HISS predicts that LaLu3Al4O12 [Im-3m] has a mean electron mass of 0.45 electron masses. HSE gives the (101) surface of CaSnS2 [P4/nmm] (7.6 Å film) a surface energy of 0.47 J/m². GGA-PBEsol predicts that the (100) facet of tetragonal AgInGeO₄ [I-4] (d_slab = 5.4 Å) has an electron affinity of 5.70 eV. SOGGA11-X predicts that an antimony substitutional on tellurium (Sb_Te) in monoclinic Ba₆S₅Te [C2/m] (site fraction 1/4) (remark: doubtful: differences from other cells or methods may come from unequal k-meshes, smearings or other settings) has a largest spin moment on one atom of 0.494 μB. optB86b-vdW gives the (100) facet of orthorhombic YGe [Pnma] (d_slab = 11.8 Å) a density of states within about 0.2 eV of the Fermi level of 0.719 states/eV per atom. rVV10 predicts that a 2D form of rhombohedral BiSbSeTe₂ [R-3m] (3L) (remark: doubtful: the gap is so narrow that the bands may be inverted) has a hole mass (harmonic mean over directions) of 0.299 m_e. LDA predicts that the (110) facet of monoclinic CaZn₃Ge₂ [C2/m] (d_slab = 7.8 Å) has a density of states within about 0.2 eV of the Fermi level of 0.229 states/eV per atom. GGA-PBEsol gives monoclinic Cu₃AgZn₂Zr₂Se₈ [C2] a volume of 22.9 Å³ per atom. r²SCAN predicts that MgScMoO4 [Imma] has a lattice constant a of 5.626 Å, a lattice constant b of 6.373 Å and a lattice constant c of 8.892 Å. PET-OMat-S (machine-learned potential) gives tetragonal Cr₈Rh [I4/mmm] (remark: without LO-TO splitting) a top optical phonon of 332 cm⁻¹. HSE gives monoclinic Hf₂WAlGa₂ [C2/m] a bulk modulus of 157 GPa. GGA-PBEsol predicts that a neutral Nb vacancy in Hf2ZrNbN4 [Pmm2] (32-atom cell) has a density of states within about 0.4 eV of the Fermi level of 0.302 states/eV per atom.